Calculated properties

Crystal & System & Functional & Remark & Result \\
\hline
amorphous phase of In-Ga-Zn-O with 2:1:1 cation stoichiometry & O atom (neighbours Ga at 1.84 Å (which has 4 O), Zn at 1.92 Å (4 O), In at 2.17 Å (6 O), In at 2.59 Å (5 O); 2.63 Å from the defect) at an O vacancy (charge 0; the missing O was bonded to 2 In and 1 Ga; nearest metals In at 1.6 Å, In at 1.8 Å, In at 2.7 Å, Ga at 2.8 Å and Ga at 3.4 Å), broadened by 1 eV, energy scale aligned to the experimental peak of ZnO & r2SCAN with half a core hole & such values missed their lab check; a learned potential made the glass & onset energy of the oxygen K-edge NEXAFS spectrum at the 0.25 Mb level 531.61 eV; intensity-weighted mean energy of the O K-edge absorption (528–548 eV) 538.83 eV; O K-edge XAS peak position (1st of 4 peaks) 534.0 eV; energy position of oxygen K-edge XANES peak 2 of 4 535.6 eV; E_peak (O K-edge absorption, peak 3 of 4) 543.2 eV; O K-edge XANES peak energy (peak 4 of 4) 546.1 eV \\
the reaction CH2CCH2* → CH2C* + CH2* on Ni-terminated δ-Ni2Si(100) (axes b < a < c) & - & rev-vdW-DF2 & - & TS bond distance of the cleaving C–C bond 2.05 Å; rigid-slab imaginary frequency at the first-order saddle point, given as a positive number 256 cm⁻¹; net adsorbate charge at the transition state from Bader analysis -1.55 e; zero-point energy correction to the forward activation energy -0.04 eV \\
amorphous MoO3 with 4.1 OH per nm² (a model of molybdenum's native oxide) & MoO2Cl2 adsorbed on a full inhibitor layer of (dimethylamino)trimethylsilane (bound by SiMe3(NMe2) + H* → SiC3H9* + C2H7N; 2.7 per nm²), less one molecule per cell,, 1.46 nm² cell & transition-state theory on ωB97M-V//r2SCAN+rVV10 & not checked against measurements; one patch of a glass that a learned potential made; with estimated vibrations & k_B T² d ln k_des/dT for molecular desorption at 400 °C 0.93 eV; 250 °C rate constant for desorption as the intact molecule, as log10(k/s⁻¹) 9.1; 400 °C rate constant for desorption as the intact molecule, as log10(k/s⁻¹) 11.1; 550 °C rate constant for desorption as the intact molecule, as log10(k/s⁻¹) 12.4 \\
β-N4Si3 & carbon–boron complex (C_Si–B_Si), charge +1, Cs symmetry, local vibrational mode: the 4th highest of 4 found about its light atoms, mostly of atoms other than the defect's C and B, in a phonon gap & r²SCAN & its lab check passed, but had no case like this; further local modes may be missing & harmonic frequency 786 cm⁻¹; harmonic vibrational frequency with the defect's ¹¹B replaced by ¹⁰B 790 cm⁻¹; harmonic vibrational frequency with one ¹⁴N atom 1.59 Å from the defect's B replaced by ¹⁵N 773 cm⁻¹ \\
partially F-substituted Si(111):Cl (one Cl per top Si atom, 2.6 Cl nm⁻² exchanged for F) & removal of one surface atom as SiF2(g), 1.15 nm² slab cell & rev-vdW-DF2//r2SCAN+rVV10 & not checked against measurements; an upper bound & removal energy at the easiest site found, with any ligands taken from the surface 4.84 eV \\
α-cristobalite SiO2(101) with 4.9 single silanols per nm² & N atom (in C4H12N2Sn; bonded to 2 C and Sn; accepting an H bond from O) of the adsorbed product of the step O-Sn(NMe2)3* + H → O-Sn(NMe2)2* + HNMe2 (earlier: Sn(NMe2)4 binds at O-H and loses NMe2 as HNMe2), coverage 0.61 per nm² & r2SCAN ΔSCF on r2SCAN+rVV10 geometries & its lab check passed, but had no case like this; the product may have lower forms & BE(N 1s) relative to E_vac of the surface prior to adsorption (single-line experimental calibration) 403.76 eV \\
bare (110) face of molybdenum & reaction Mo(NtBu)2(NMe2)2 → Mo(NtBu)2(NMe2)* + NMe2* (Mo(NtBu)2(NMe2)2 = bis(tert-butylimido)bis(dimethylamido)molybdenum) at a full inhibitor layer of bis(dimethylamino)dimethylsilane (bound by SiMe2(NMe2)2 → SiC6H17N2* + ½ H2; 2.0 per nm²), in-plane cell area 1.54 nm² & r2SCAN+rVV10 & an unconfirmed saddle; the inhibitors move aside, over an unknown barrier & Bader net atomic charge of the reacting N at the saddle point -1.12 e \\
Pnma Rh2Si(010) under a thin melt-quenched Al2O3 layer & layer loading 50 atoms per square nanometre, mean of 2 model structures, 80 Å² cell in plane & r²SCAN & not checked against measurements; a learned potential made the layer; a wider cell would probably scatter more & k∥-conserving fraction of electron reflection 0.61; fraction of electrons reflected into a different band 0.56 \\
gaseous HfH2Cl2⁻ & doublet, anion of: dichlorodihydridohafnium & ωB97X-D3(BJ) & - & ZPE 0.337 eV; lowest harmonic frequency 47 cm⁻¹; highest normal-mode frequency (harmonic) 1580 cm⁻¹ \\
a-Al2O3 (7.2 OH/nm²) & bis(ethylbenzene)molybdenum adsorbed on a full inhibitor layer of (dimethylamino)trimethylsilane (bound by SiMe3(NMe2) + H* → SiC3H9* + C2H7N; 2.7 per nm²), less one molecule per cell,, in-plane cell area 1.11 nm² & r2SCAN+rVV10 & not checked against measurements; crowded by its periodic images; one patch of a glass that a learned potential made; the slab has a lower form & non-dissociative adsorption energy (negative if bound) -0.95 eV \\
isolated system of one neutral neon atom and one neutral strontium atom & lowest-energy electronic state found & scalar-relativistic r2SCAN & - & ε_HOMO(R = 3 Å) -3.44 eV; ε_HOMO(R = 3.25 Å) -3.48 eV; ε_HOMO(R = 3.5 Å) -3.51 eV \\
reaction between adsorbed Si3H8 and adsorbed F giving adsorbed SiH3SiH2SiH2 and adsorbed HF on Si-terminated C49-TiSi2(021) (indexed with a < c < b) & - & RPBE//rev-vdW-DF2 & not checked against measurements; an adsorbate has partly split & energy change of the surface reaction, each species adsorbed on its own 0.50 eV \\